Calculated properties

SrAgSi3 (space group I4mm), under biaxial strain of +1.2% in the (110) plane by r2SCAN → length of lattice vector a 4.388 Å, unit-cell parameter c 10.37 Å, D_calc 4.652 g/cm³, average distance from each atom to its closest neighbor 2.694 Å, min. Ag–1NN distance 2.581 Å, distance from Ag to its farthest first-shell neighbor 2.583 Å
CaRhP (space group P-6m2) by PET-OMat-S (machine-learned potential) (remark: without LO-TO splitting) → maximum zone-center phonon frequency (no LO-TO splitting) 363 cm^-1
MgLaCuP2 (space group P3m1) by PBEsol → formation enthalpy -0.92 eV/atom
CCl2F2 (space group Fdd2), at 3 GPa by DD-r²SCANH → calculated band gap 9.70 eV
CaZr2TeO8 (space group Cmmm) by SevenNet-l3i5+D3(BJ) (machine-learned potential) → arithmetic mean of the Voigt and Reuss shear moduli 72.27 GPa, VRH-averaged elastic modulus E 189.8 GPa, Hill-averaged Poisson ratio 0.313, longitudinal wave speed c_L in a polycrystal 7.242 km/s, shear sound speed (polycrystalline) 3.779 km/s, θ_D from the mean sound velocity 534.3 K
Mg3Zn3S4Te2 (space group P3m1) by HSE06 → m_e* 0.21 m_e
SnCl3 (space group R-3) by LDA → average volume per atom 30.4 Å^3/atom
CaAgI5Br (space group P1) by MS-PBEl (remark: doubtful: it includes the strain energy of another functional's geometry) → formation enthalpy -0.65 eV/atom
PdAuIn2 (space group P-3m1), under biaxial strain of +1.5% in the (0001) plane by LDA → average volume per atom 20.7 Å^3/atom
Sr2RuH6 (space group Fm-3m), under biaxial strain of +1% in the (001) plane by DD-r²SCANH → calculated band gap 4.65 eV
Fe2IrAl3 (space group P4/mmm) by r2SCAN → density of states within about 0.4 eV of the Fermi energy 0.611 states/eV per atom, spin polarization around the Fermi energy -67.33 %, maximum atom-resolved spin moment 0.739 μ_B
In3Ga2P3As2 (space group Imm2) by MACE-MPA-0 (machine-learned potential) → average volume per atom 25.5 Å^3/atom